DFT results

crystal & space group & method & remark & mixing enthalpy with respect to Ima2 TeSO$_4$ and Ima2 TeSeO$_4$ [meV per atom] \\
\hline
monoclinic O₈SSeTe₂ & Cm, no. 8 & PBEsol+D3(BJ) & doubtful: it includes the strain energy of another functional's geometry & -0.963 \\